First-principles data

formula  symmetry  case  method  result
titanium monosilicide  -  (010) slab, thickness ~8 Å, Mo replacing the outermost Ti atoms  PBE  mean density of states in a window of roughly ±0.2 eV centred on EF 0.774 states/eV per atom; spin polarization ratio near the Fermi energy -2.84 %; maximum local spin moment 0.090 μB
Co1 Mn1 Sn1 (11-20) surface  P6₃/mmc, no. 194  6.4 Å thick film  PBEsol  mean density of states in a window of roughly ±0.2 eV centred on EF 0.958 states/eV per atom; spin polarization ratio near the Fermi energy -29.79 %; maximum local spin moment 3.240 μB
Co2 Cu1 Ta1 (11-20) surface  P3m1, no. 156  8.0 Å thick film  PBEsol  mean density of states in a window of roughly ±0.2 eV centred on EF 1.166 states/eV per atom; spin polarization ratio near the Fermi energy -29.11 %; maximum local spin moment 1.573 μB
hexagonal molybdenum phosphide (11-20) surface  -  6.4 Å thick film  PBEsol  mean density of states in a window of roughly ±0.2 eV centred on EF 0.741 states/eV per atom